DFT results

Within r2SCAN+U shifted to the HSE06 gap, LiCaCrF6 in #149 is found to have a direct absorption onset at α = 1 μm⁻¹ of 6.14 eV, a calculated blueshift of the absorption onset from the bandgap of 0.16 eV, a direct absorption onset at α = 10 μm⁻¹ of 8.54 eV, an α at 589 nm (direct transitions only) of 0.00 per μm and an ideal PCE at 0.5 μm absorber thickness (direct transitions only) of 0.0 %.
Within r2SCAN+rVV10 shifted to the HSE06 gap, CaIn2I2Br2 in #12 is found to have a direct absorption onset at α = 1 μm⁻¹ of 3.52 eV, a calculated blueshift of the absorption onset from the bandgap of 0.31 eV, a direct absorption onset at α = 10 μm⁻¹ of 3.70 eV, an α at 589 nm (direct transitions only) of 0.00 per μm and an ideal PCE at 0.5 μm absorber thickness (direct transitions only) of 1.1 %.
C13H14Cl2N4OZn in #13 was studied in r2SCAN+rVV10 shifted to the HSE06 gap, where its direct absorption onset at α = 1 μm⁻¹ equals 4.63 eV, its calculated blueshift of the absorption onset from the bandgap equals 0.02 eV, its direct absorption onset at α = 10 μm⁻¹ equals 4.77 eV, its α at 589 nm (direct transitions only) equals 0.00 per μm and its ideal PCE at 0.5 μm absorber thickness (direct transitions only) equals 0.0 %.
Within r2SCAN+rVV10 shifted to the HSE06 gap, Na2Cu(C5O5)2·6H2O in #2 is found to have a direct absorption onset at α = 1 μm⁻¹ of 2.82 eV, a calculated blueshift of the absorption onset from the bandgap of 0.18 eV, a direct absorption onset at α = 10 μm⁻¹ of 3.45 eV, an α at 589 nm (direct transitions only) of 0.00 per μm and an ideal PCE at 0.5 μm absorber thickness (direct transitions only) of 5.0 %.
Within r2SCAN shifted to the HSE06 gap + SOC, Rb3CeAc3O8 in #166 is found to have a direct absorption onset at α = 1 μm⁻¹ of 4.33 eV, a calculated blueshift of the absorption onset from the bandgap of 0.50 eV, a direct absorption onset at α = 10 μm⁻¹ of 5.18 eV, an α at 589 nm (direct transitions only) of 0.00 per μm and an ideal PCE at 0.5 μm absorber thickness (direct transitions only) of 0.0 %.
Within r2SCAN shifted to the HSE06 gap, KSr2NpO5 in #71 is found to have a direct absorption onset at α = 1 μm⁻¹ of 3.92 eV, a calculated blueshift of the absorption onset from the bandgap of 0.67 eV, a direct absorption onset at α = 10 μm⁻¹ of 5.13 eV, an α at 589 nm (direct transitions only) of 0.00 per μm and an ideal PCE at 0.5 μm absorber thickness (direct transitions only) of 0.5 %.
RbCaCuH4 in #11 was studied in r2SCAN shifted to the HSE06 gap, where its direct absorption onset at α = 1 μm⁻¹ equals 3.80 eV, its calculated blueshift of the absorption onset from the bandgap equals 0.09 eV, its direct absorption onset at α = 10 μm⁻¹ equals 4.17 eV, its α at 589 nm (direct transitions only) equals 0.00 per μm and its ideal PCE at 0.5 μm absorber thickness (direct transitions only) equals 0.3 %.
RbK5I6 in #12 was studied in r2SCAN+rVV10 shifted to the HSE06 gap, where its direct absorption onset at α = 1 μm⁻¹ equals 5.02 eV, its calculated blueshift of the absorption onset from the bandgap equals 0.02 eV, its direct absorption onset at α = 10 μm⁻¹ equals 5.83 eV, its α at 589 nm (direct transitions only) equals 0.00 per μm and its ideal PCE at 0.5 μm absorber thickness (direct transitions only) equals 0.0 %.
Within r2SCAN+rVV10 shifted to the HSE06 gap, CsScSiS4 in #11 is found to have a direct absorption onset at α = 1 μm⁻¹ of 3.20 eV, a calculated blueshift of the absorption onset from the bandgap of 0.19 eV, a direct absorption onset at α = 10 μm⁻¹ of 3.99 eV, an α at 589 nm (direct transitions only) of 0.00 per μm and an ideal PCE at 0.5 μm absorber thickness (direct transitions only) of 2.4 %.
barysilite-type Pb3Si2O7 was studied in r2SCAN shifted to the HSE06 gap, where its direct absorption onset at α = 1 μm⁻¹ equals 4.04 eV, its calculated blueshift of the absorption onset from the bandgap equals 0.32 eV, its direct absorption onset at α = 10 μm⁻¹ equals 4.49 eV, its α at 589 nm (direct transitions only) equals 0.00 per μm and its ideal PCE at 0.5 μm absorber thickness (direct transitions only) equals 0.0 %.
Within r2SCAN+rVV10 shifted to the HSE06 gap, boyleite (ZnSO4·4H2O) is found to have a direct absorption onset at α = 1 μm⁻¹ of 7.75 eV, a calculated blueshift of the absorption onset from the bandgap of 0.83 eV, a direct absorption onset at α = 10 μm⁻¹ of 8.96 eV, an α at 589 nm (direct transitions only) of 0.00 per μm and an ideal PCE at 0.5 μm absorber thickness (direct transitions only) of 0.0 %.
orthorhombic perovskite ytterbium orthochromite was studied in r2SCAN+U shifted to the HSE06 gap, where its direct absorption onset at α = 1 μm⁻¹ equals 3.58 eV, its calculated blueshift of the absorption onset from the bandgap equals 0.02 eV, its direct absorption onset at α = 10 μm⁻¹ equals 3.62 eV, its α at 589 nm (direct transitions only) equals 0.00 per μm and its ideal PCE at 0.5 μm absorber thickness (direct transitions only) equals 0.9 %.